We ran r²SCAN+D3(BJ) on C4H9N5 (space group C2/c, #15) (-1.5% biaxial strain in (001), no Poisson relaxation) and found that its effective mass of electrons is 3.88 m₀.

We ran r²SCAN+rVV10 on stibnite Sb2S3 (strained +0.75% in shear between [001] and [010]) and found that its effective mass of electrons is 0.40 m₀.